Calculated properties

DD-PBE0 on HSE06 geometries predicts that the H-Sr pair (H_{i}–Sr_{Hf}) in baddeleyite-type hafnium dioxide (charge 0, spin 1/2, about C1 symmetry, nucleus: O with 2 Hf at 2.03 to 2.10 Å, 1 O at 2.08 Å and 1 Sr at 2.36 Å, with the most spin) (remark: this charge is never the stable one) has an isotropic hyperfine parameter a for ¹⁷O of -52.4 MHz, an anisotropic part b of the ¹⁷O hyperfine interaction (A∥ = a_iso + 2b) of -89.9 MHz, an electric quadrupole interaction constant eQV_zz/h of O-17 of -8.99 MHz and a ∫(ρ↑ − ρ↓) dV over the atom's Voronoi cell of 0.551 electrons. B3LYP-D4/C-PCM predicts that the aqueous cleavage of the Si-O bond of Si(OH)2-O in the ring Si(OH)2O(SiH2O) (a cluster model of strained SiO2) by H3PO4 with H3O⁺ (3 further explicit waters, etchant at 1 mol/L, its parts already together, associative path) (remark: this method missed its lab check) has a rise in G at 25 °C evaluated between the same two points as the ωB97M-V barrier of 19.1 kJ/mol.